Simulation summary

Compound  System  Functional  Remark  Mean Born effective charge of Er [e]  Mean Born effective charge of Hf [e]  Mean Born effective charge of Zr [e]  Mean Born effective charge of O [e]
tetragonal (P42/nmc) Hf$_{0.5}$Zr$_{0.5}$O$_2$:Er with Er at a cation-site fraction of 6.25% and compensating V_O at an O-site fraction of 1.56%  epitaxially strained to the (111) plane of the polar phase at -2% biaxial strain, in its own lowest-energy orientation, single Hf$_{15}$Zr$_{15}$Er$_2$O$_{63}$ SQS  r2SCAN+rVV10  the tetragonal cell is distorted, and is tetragonal only on average  3.96  5.22  5.37  -2.65